When the band of the bend of CH bonded to two C and Hf (mixed with the C-C stretch of CH bonded to two C and Hf; the 3rd highest in wavenumber of 5 such; 2 modes per cell) at the reacting site before the step O-Hf(C5H5)(NMe2)2* → O-HfH(C5H5)(NMe2)* + MeN=CH2 (earlier: HfCp(NMe2)3 binds at O-H and loses NMe2 as HNMe2) on α-cristobalite SiO2(101) surface with 4.9 single silanol groups per nm² (1.6 nm² surface cell) is calculated with r²SCAN+rVV10 (remark: not checked against measurements), the infrared intensity (per cell, field normal to the surface) is 0.3 km/mol.
When the reaction O-H* + HfCl4 → O-HfCl3* + HCl on amorphous InGaZnO4 with 6.9 OH per nm² (1.16 nm² cell, gas at 10 Pa) is calculated with transition-state theory on ωB97M-V//r²SCAN+rVV10 (remark: r2SCAN+rVV10 missed its lab check on sticking probabilities; one patch of a glass that a learned potential made; the slab has a lower form), the log10 of the reverse rate constant in s⁻¹ (250 °C) is 10.3 and the log10 of the reaction probability per collision (250 °C) is 0.0.